Rb2Se5 (P212121, #19), (1 0 1) surface, outermost layer Se, subsurface Se, Se and RbSe; r2SCAN+rVV10; theoretical surface band gap: 1.08 eV
InGeS3 (P-31m), S vacancy, in the growth that favours it most; r2SCAN+rVV10 with HSE06 band edges; formation energy for E_F in the middle of the band gap: 1.00 eV
V2Te2O9 (P21/c, #14), point defect Te(i); r2SCAN with HSE06 band edges; no. of unpaired e⁻ (charge +4): 0.00; no. of unpaired e⁻ (charge +3): 1; no. of unpaired e⁻ (charge +2): 0.00; no. of unpaired e⁻ (charge 0): 2
Ga2TeS4 (I4/m, #87), point defect Vac(Ga), at the defect's most favorable μ limit; r2SCAN+rVV10 with HSE06 band edges (remark: further charges may be stable); formation energy for E_F in the middle of the band gap: -0.07 eV
ordered Cd0.8Zn0.2Te (R3m, #160), (01-120) surface, outermost layer Cd4ZnTe5, subsurface Cd4ZnTe5, from the bulk band edges; HSE; E_vac − E_VBM: 5.62 eV
BaZn(BO3)F (P-6), Fe on Zn's site; r2SCAN with HSE06 band edges; 0–0 transition energy for hole capture starting from charge state 0: 3.00 eV; Franck–Condon relaxation energy on hole trapping by the 0 charge state: 1.29 eV; average phonon energy ⟨ħω⟩ for hole trapping at a defect of charge 0: 71 meV; lower bound to the Huang-Rhys S factor for hole capture at a centre in charge state 0: 18.2; classical activation barrier to radiationless hole capture at a centre of charge 0: 0.57 eV; E_em (radiative h⁺ capture, initial charge 0): 1.72 eV
CaMg5As4 (P-3m1, #164), (10-10) surface, outermost layer half a plane of CaMg, subsurface Mg2As2; r²SCAN; E_surf: 0.91 J m-2
magnesite (MgCO3), point defect O(i); r2SCAN with HSE06 band edges (remark: further charges may be stable); 0–0 transition energy for hole capture starting from charge state -2: 3.61 eV; Franck–Condon relaxation energy on hole trapping by the -2 charge state: 1.41 eV; average phonon energy ⟨ħω⟩ for hole trapping at a defect of charge -2: 61 meV; lower bound to the Huang-Rhys S factor for hole capture at a centre in charge state -2: 23.2; classical activation barrier to radiationless hole capture at a centre of charge -2: 0.86 eV; E_em (radiative h⁺ capture, initial charge -2): 2.20 eV
ordered CdTe0.75Se0.25 (P-43m, #215), Cd(i) diffusion, ion charge: 2, path: the easiest; HSE06 on a learned potential's paths; E_m: 0.56 eV
Y5ScN6 (C2/m, #12), point defect Vac(Y), at (0, 0.34, 0), Wyckoff 4g, synthesis conditions most conducive to this defect; r2SCAN with HSE06 band edges; formation energy for E_F in the middle of the band gap: 5.51 eV
L10 PdZn (P4/mmm), (100) surface, ending in half a plane of Pd over Zn; r²SCAN; half the trace of the surface stress tensor (tensile positive): 1.5 N/m
Cu2HgSiTe2Se2 (C2, #5), (1 1 0) surface, outermost layer half a plane of Hg, subsurface Te, from the bulk band edges; r2SCAN+rVV10; E_vac − E_VBM: 4.59 eV